Cu3BrCl2 (space group #44)
functional: HSE06
calculated minimum direct band gap: 2.34 eV

W Σ5(310) GB + 2B
functional: PBE
ideal work of adhesion: 6.08 J/m2
excess volume per GB area ΔV/A: 0.469 Å